Computed values

When the neutral point defect v_O in AsOF [Pna2_1, no. 33] (24-atom host supercell, chemical potentials taken from the elemental phases) is calculated with r²SCAN+D3(BJ)-ATM (remark: doubtful: it includes the strain energy of another functional's geometry), the defect formation enthalpy ΔHf is 3.24 eV.
We ran HSE06 on the neutral point defect v_Sr (8-fold site) in Sr5Si2As [I4/mcm, no. 140] (32-atom host supercell, chemical potentials taken from the elemental phases) (remark: doubtful: it includes the strain energy of another functional's geometry) and found that its defect formation enthalpy ΔHf is 1.23 eV.
When a neutral O interstitial in Cs4SrSn3Se9 [R3] (34-atom cell, from the pure elements) is calculated with WC (remark: doubtful: it includes the strain energy of another functional's geometry), the defect formation enthalpy ΔHf is -0.67 eV.
When the neutral point defect Mn_Hf in Pd9MnHf2 [P4/mmm, no. 123] (24-atom host supercell, chemical potentials taken from the elemental phases) is calculated with LDA (remark: doubtful: it includes the strain energy of another functional's geometry), the defect formation enthalpy ΔHf is 3.97 eV.